{"formula": "Bi2OS2", "case": "ultrathin sheet", "xc": "HISS", "electron affinity [eV]": 3.10}
{"formula": "Rb2CrH5", "sg": "P4/mmm, No. 123", "xc": "r²SCAN", "remark": "not the ground state", "lattice constant a [Å]": 6.287, "lattice constant c [Å]": 3.662}
{"formula": "MgLa7", "sg": "Fm-3m, No. 225", "case": "neutral antisite Mg on the La sublattice (Mg_La) (next to 12 La), 32-atom simulation cell, Mg-rich chemical potentials", "xc": "OFR2", "remark": "doubtful: it includes the strain energy of another functional's geometry", "formation energy [eV]": 0.05}
{"formula": "Al5PAsSb3", "sg": "Imm2, No. 44", "xc": "PBEsol", "formation energy [eV/atom]": -0.23}
{"formula": "ScV2", "sg": "I4/mmm", "case": "(100) surface, 7.9 Å film", "xc": "PET-MAD-S 1.6 (machine-learned potential)", "surface energy [J/m2]": 2.10}
{"formula": "Fe7GaN2", "sg": "Fm-3m, No. 225", "xc": "r²SCAN", "lattice constant a [Å]": 7.592}
{"formula": "SrNiGe2", "sg": "R-3m, No. 166", "xc": "r²SCAN", "volume [Å³/atom]": 20.2}
{"formula": "Mg2ZrNi9", "sg": "R-3m", "case": "Ti substituting for Zr, 1 in 4", "xc": "PBEsol", "remark": "doubtful", "spin polarisation near the Fermi level [%]": -9.59, "net spin moment of the cell [μB]": 4.959, "largest spin moment on one atom [μB]": 0.163}
{"formula": "CsO3Br", "sg": "R3m, No. 160", "xc": "PBEsol", "calculated widest gap near the Fermi level [eV]": 4.012, "calculated gap between filled and empty levels [eV]": 4.012}
{"formula": "La2Ag4ZnAl3", "sg": "C222, No. 21", "case": "Ge atom occupying an Al lattice site (Ge_Al) (4-fold site), on 1 of 9 sublattice sites", "xc": "r²SCAN", "substitution energy [eV]": -0.25}
{"formula": "alpha-PbO2", "sg": "Pbcn", "case": "Ge substituting for Pb, 1 in 8", "xc": "PBEsol", "calculated gap between filled and empty levels [eV]": 0.000}
{"formula": "BaAu2VSe4", "sg": "I222, No. 23", "xc": "PBEsol", "volume [Å³/atom]": 25.9}